DFT results

r2SCAN+rVV10 run on bare Cu(111) surface, surface Cu atom (bonded to 9 Cu, and to O of the adsorbate; level with the adsorbate-free surface's top heavy atom; one of 6 alike) beside reacted HO2 (split into OH (on Cu) and O (on Cu)), surface concentration Γ = 1.14 nm⁻² (remark: other products may be lower) finished: shortest bond length Cu-Cu = 2.45 Å, longest bond length Cu-Cu = 2.70 Å, bond length Cu-O (to the adsorbate) = 1.99 Å